Computed values

- B2H10P2 in P1, triclinic: the Bethe-Salpeter equation (on r2SCAN's bands) BSE-calculated electron–hole binding energy of the lowest-lying spin-singlet exciton 1.308 eV, energy offset ΔE of the lowest optically bright exciton from the lowest singlet state 0.000 meV, energy of the first non-dark singlet exciton relative to the lowest singlet 0.000 meV, total oscillator strength density of the lowest-lying bright exciton 5.63 per nm³, polarization-maximized oscillator strength of the lowest bright excitonic transition 16.9 per nm³, exciton singlet–triplet splitting 554.4 meV